First-principles data

According to LDA, K4AgCl5 in R-3m has an energy of formation of -1.79 eV per atom. According to SCAN, Cs2K2OCl2 in I4/mmm, tetragonal has a volume of 32.8 Å³ per atom. At the optB88-vdW level, Ti3Co in P6_3/mmc, hexagonal shows a calculated band gap of 0.00 eV. When Ti3Co (phase not stated) is measured, the band gap is 0 eV (a metal, no gap). According to PBEsol, MgScWO4 in Imma, orthorhombic has a transverse speed of sound in a polycrystal of 2.865 km/s and an elastic Debye temperature of 428.7 K. According to HSE06, RbAuS2 in P4/mbm has a calculated band gap of 2.17 eV. According to PBEsol, In2SnTe5 in P1, triclinic has a shear modulus (Hill average) of 9.11 GPa, a Young's modulus (Hill average) of 23.19 GPa, a Poisson's ratio (Hill average) of 0.273, a longitudinal speed of sound in a polycrystal of 2.312 km/s and a transverse speed of sound in a polycrystal of 1.292 km/s. According to optPBE-vdW, Pb2HgSnSe4 in P2/m, monoclinic has a density of states within about 0.2 eV of the Fermi level of 0.141 states/eV per atom. At the SCAN level, MoCrN in P4/nmm, tetragonal shows a volume of 10.5 Å³ per atom. According to PBEsol, HfZrAsP in R3m, rhombohedral has an elastic constant C13 of 106.2 GPa, an elastic constant C33 of 244.3 GPa, an elastic constant C44 of 123.7 GPa, a Poisson's ratio (Hill average) of 0.251, a longitudinal speed of sound in a polycrystal of 5.502 km/s and a transverse speed of sound in a polycrystal of 3.171 km/s. According to PET-OMat-S (machine-learned potential), Mn3CoNi2 in Pmmm (remark: not the ground state) has an energy of formation of 0.01 eV per atom. According to r2SCAN, GeSi3 in P-6m2 (-2% biaxial strain in the (0001) plane) has a lattice constant a of 3.789 Å, a lattice constant c of 12.86 Å, a density of 3.259 g/cm³, a mean distance to the nearest neighbour of 2.341 Å, a shortest distance from Si to its first shell of neighbours of 2.331 Å and a longest distance from Si to its first shell of neighbours of 2.404 Å. According to r²SCAN+rVV10, TiRuIrAl in F-43m has a volume of 13.9 Å³ per atom. According to r2SCAN, LaLuCu2O2Se2 in P4mm, tetragonal ((100) in-plane biaxial strain of +2%, no out-of-plane cell relaxation) has an energy relative to the unstrained cell of 8.187 meV/atom and a mean in-plane stress, positive in tension of 3.693 GPa. At the MS0 level, ZrTiNi2Ge4 in P4mm, tetragonal (pressure: 10 GPa) shows a density of states within about 0.2 eV of the Fermi level of 0.619 states/eV per atom. According to r2SCAN, SrAg2PbCl6 in R-3, rhombohedral (+1.5% strain along the [1-100] axis, no transverse cell relaxation) has an energy relative to the unstrained cell of 0.700 meV/atom and a uniaxial stress, positive in tension of 0.510 GPa. At the r²SCAN0+SOC level, Sr4MgO5 in I4/mmm, tetragonal shows a calculated smallest direct gap of 5.709 eV. According to r²SCAN+rVV10, NbMnTe4 in P2/m, monoclinic has a density of 6.577 g/cm³, a mean distance to the nearest neighbour of 2.756 Å, a lattice constant a of 6.407 Å, a lattice constant b of 3.799 Å, a lattice constant c of 6.828 Å and a β of the conventional cell of 90.49 °. At the PBEsol level, OsSb4 in C222_1, orthorhombic shows a volume of 25.2 Å³ per atom. According to PBEsol, KGeSb in P6_3mc, hexagonal has a lowest optical phonon at the zone centre (negative if imaginary) of 35.81 cm⁻¹. According to rSCAN, HfCu2In in Fm-3m, cubic has a volume of 16.0 Å³ per atom. At the PBEsol level, Cs2PdH4 in I4/mmm shows an energy of formation of -0.32 eV per atom. At the HSE06 level, Cs2Na2Mg4AsP3 in I4mm (remark: doubtful: it includes the strain energy of another functional's geometry) shows an energy of mixing from CsNaMg2P2 and CsNaMg2As2 in the P4mm structure of -4.525 meV/atom. According to r²SCAN+D3(BJ)-ATM, CsScS2 in P6_3/mmc, hexagonal has an energy of formation of -2.07 eV per atom. According to PBEsol, W5Ru3 in Cmmm, orthorhombic has a lowest optical phonon at the zone centre (negative if imaginary) of 90.93 cm⁻¹. According to AM05, SrCaO2 in P4/mmm has a static permittivity of 36.4. At the r2SCAN level, Ti3Ga5 in Pmmm, orthorhombic (remark: without LO-TO splitting) shows a top optical phonon of 310 cm⁻¹. According to LDA, Al2SSe2 in Cc, monoclinic has a mean electron mass of 0.23 electron masses. At the r2SCAN level, ScAlWO6 in P-31c, trigonal shows a volume of 10.4 Å³ per atom. At the r2SCAN level, InGaS2 in Pmn2_1, orthorhombic shows an energy of formation of -0.71 eV per atom. According to M06-SX, mercurous chloride in I4/mmm, tetragonal has a calculated smallest direct gap of 4.377 eV. According to HSE06, TaMo5 in C2/m has a calculated band gap of 0.00 eV. At the r²SCAN+rVV10 level, TaNi2In in Fm-3m, cubic shows a volume of 14.2 Å³ per atom.